At the LDA level, rock-salt SrS (Fm-3m, no. 225) shows a B0 of 59 GPa. As measured, it has a bulk modulus of 58 GPa. According to PBEsol, Rb6TeSe2 (Immm) has a B0 of 14 GPa.